Within HSE06 on r2SCAN geometries, Be substituting for Si at the 90° Shockley partial in Si in Fd3̄m, no. 227 (Burgers vector 1/6⟨112⟩, line along ⟨110⟩, glide plane (111), core structure: glide set, with the single-period reconstruction, one defect per 15.4 Å of line) (remark: the same calculation in r2SCAN missed its lab check; the clean core has a lower form, which was corrected for) is found to have a binding energy to the dislocation (positive if they attract, Fermi level at mid-gap, charge 0 at the core and -2 in the bulk) of 0.79 eV, a binding energy to the dislocation (positive if they attract, charge 0) of 1.43 eV, a binding energy to the dislocation (positive if they attract, charge -1) of 0.85 eV and a binding energy to the dislocation (positive if they attract, charge -2) of 0.28 eV.
Substitutional In on the Si site at the C core of the Lomer edge dislocation in SiC in F4̄3m, no. 216 (Burgers vector 1/2⟨110⟩, line along ⟨110⟩, glide plane (001), core structure: 5/7 ring, one defect per 12.3 Å of line) was studied in r2SCAN meta-GGA (remark: this method missed its lab check in Si; the crystal between the cell's cores is strongly sheared), where its binding energy to the dislocation (positive if they attract, Fermi level 0.34 eV above the valence band) equals 2.61 eV and its binding energy to the dislocation (positive if they attract, Fermi level 1.66 eV above the valence band) equals 2.61 eV.